{"compound": "α-cristobalite SiO2(101) with 2.4 OSiMe3 and 2.4 OH per nm²", "system": "surface O atom (bonded to H and Si, and to Zr of the adsorbate; 3.4 Å below the adsorbate-free surface's top heavy atom) beside intact adsorbed ZrCl4, coverage 0.61 per nm²", "method": "HSE06 ΔSCF on r²SCAN+rVV10 geometries", "remark": "its lab check passed, but had no case like this; one of several forms of this termination", "O 1s BE (vs. E_vac of the adsorbate-free surface, one-point calibration to experiment) [eV]": 538.84, "ΔEB(O 1s) relative to the substrate line [eV]": 1.61}